additional rhodium atom in the amorphous TaB$_{2}$ matrix, relaxed from the largest voids, mean over sites
functional: r2SCAN
remark: a learned potential made the glass
net atomic charge of Rh from Bader analysis, saddle point of the easiest hop: -0.53 e
Bader volume of Rh at the transition state of the easiest hop: 14.9 Å³
atomic magnetic moment of Rh at the saddle of the minimum-barrier hop: 0.0 μB
nearest-neighbor distance of Rh at the saddle point of the lowest-barrier hop: 2.03 Å

additional rhodium atom in the amorphous W$_{4}$N matrix, relaxed from the largest voids, mean over sites
functional: r2SCAN
remark: a learned potential made the glass
net atomic charge of Rh from Bader analysis, saddle point of the easiest hop: -0.66 e
Bader volume of Rh at the transition state of the easiest hop: 16.2 Å³
atomic magnetic moment of Rh at the saddle of the minimum-barrier hop: 0.0 μB
nearest-neighbor distance of Rh at the saddle point of the lowest-barrier hop: 2.29 Å

additional rhodium atom in the amorphous HfO$_{2}$ matrix, charge -1, mean over cells' lowest sites
functional: r2SCAN
remark: a learned potential made the glass
Bader partial charge of rhodium: -0.34 e
total magnetisation: 0 μB

Rh single atom + V_S(top) + V_S(bottom), nearest pair, in free-standing 1T-SnS$_{2}$ monolayer, where it lands
functional: r2SCAN+rVV10
Bader partial charge of rhodium: -0.24 e
Hirshfeld spin moment of Rh: 0.03 μB
total magnetisation: 1 μB
shortest Rh–S interatomic distance: 2.39 Å
shortest Rh–Sn interatomic distance: 2.48 Å

Mo (Im$\bar{3}$m), vacancy-mediated migration of rhodium, on Mo's site, paired with a vacancy of Mo
functional: r2SCAN
QTAIM charge of Rh in the ground-state configuration: -0.93 e
local magnetic moment on Rh in the most stable configuration: 0.0 μB
relaxation volume in the lowest-energy state: -8.1 Å³
shortest Rh-Mo distance in the lowest-energy state: 2.74 Å

an extra Rh atom in amorphous Si3N4, charge +1, mean over cells
functional: r2SCAN
remark: a learned potential made the glass
Bader charge on the rhodium (Rh) atom at the migration transition state: 0.12 e
total magnetisation at the diffusion saddle point: 0 μB
nearest-neighbor distance of Rh at the transition state of migration: 1.99 Å
elastic strain energy of the glass network at the migration transition state: 3.41 eV

bare Rh(111), surface Rh atom (bonded to 9 Rh, and to Ta of the adsorbate; 0.1 Å below the adsorbate-free surface's top heavy atom) beside intact adsorbed TaCl5, coverage 1.01 per nm²
functional: r2SCAN on r2SCAN+rVV10 geometries
Bader effective charge of rhodium in the ground state: -0.18 e
net Bader charge of the core-ionized rhodium atom, core-hole charge included: -0.26 e

Cu (Fm-3m), Rh on Cu's site, 108-site supercell
functional: r2SCAN
partial charge on rhodium from Bader analysis: -0.43 e
d$_{min}$(Rh-Cu): 2.56 Å
displacement of Rh from the ideal lattice site: 0.00 Å
coordination number of Rh: 12
relaxation volume: 3.2 Å³
one-third of the trace of the elastic dipole tensor: 3.2 eV

additional rhodium atom in the amorphous WSi$_{2}$ matrix, relaxed from the largest voids, mean over sites
functional: r2SCAN
remark: a learned potential made the glass
net atomic charge of Rh from Bader analysis, saddle point of the easiest hop: -1.15 e
Bader volume of Rh at the transition state of the easiest hop: 17.9 Å³
atomic magnetic moment of Rh at the saddle of the minimum-barrier hop: 0.0 μB
nearest-neighbor distance of Rh at the saddle point of the lowest-barrier hop: 2.28 Å

Rh_Ti in a-Ti$_{35}$Al$_{15}$N$_{50}$, mean over sites
functional: r2SCAN
remark: a learned potential made the glass
Bader partial charge of rhodium: 0.18 e
V$_{Bader}$(Rh): 17.0 Å³
magnetic moment per Rh atom: 0.0 μB
shortest interatomic distance from Rh: 2.04 Å

additional rhodium atom in the amorphous Ru$_{37}$Ta$_{37}$N$_{26}$ matrix, relaxed from the largest voids, mean over sites
functional: r2SCAN
remark: a learned potential made the glass
Bader charge of Rh at rest: -0.52 e
volume of the Bader basin of Rh at its resting site: 16.8 Å³
magnetic moment of Rh at its equilibrium site: 0.0 μB
shortest Rh–X distance (X = any atom), relaxed geometry: 2.25 Å

additional rhodium atom in the amorphous Ni$_{50}$Ta$_{50}$ matrix, relaxed from the largest voids, mean over sites
functional: r2SCAN
remark: a learned potential made the glass
net atomic charge of Rh from Bader analysis, saddle point of the easiest hop: -1.07 e
Bader volume of Rh at the transition state of the easiest hop: 17.2 Å³
atomic magnetic moment of Rh at the saddle of the minimum-barrier hop: 0.0 μB
nearest-neighbor distance of Rh at the saddle point of the lowest-barrier hop: 2.39 Å

single Rh atom on free-standing monolayer 1H-TaS$_{2}$ with one S of the top layer substituted by O, where it lands from below
functional: rev-vdW-DF2
Bader partial charge of rhodium: -0.12 e
Hirshfeld spin moment of Rh: 0.00 μB
total magnetisation: 0 μB
shortest Rh–S interatomic distance: 2.23 Å
shortest Rh–Ta interatomic distance: 2.68 Å

one Rh atom on free-standing graphene with a divacancy whose 4 rim atoms are alternately substituted by N and O, where it lands
functional: r2SCAN+rVV10
Bader partial charge of rhodium: 0.66 e
Hirshfeld spin moment of Rh: 1.66 μB
total magnetisation: 2 μB
shortest Rh–N interatomic distance: 2.12 Å
shortest Rh–O interatomic distance: 2.27 Å

additional rhodium atom in the amorphous HfSiO$_{4}$ matrix, charge -1, mean over cells' lowest sites
functional: r2SCAN
remark: a learned potential made the glass
Bader partial charge of rhodium: -0.25 e
total magnetisation: 0 μB

additional rhodium atom in the amorphous W$_{36}$Si$_{14}$N$_{50}$ matrix, relaxed from the largest voids, mean over sites
functional: r2SCAN
remark: a learned potential made the glass
Bader charge of Rh at rest: -0.23 e
volume of the Bader basin of Rh at its resting site: 18.3 Å³
magnetic moment of Rh at its equilibrium site: 0.0 μB
shortest Rh–X distance (X = any atom), relaxed geometry: 2.13 Å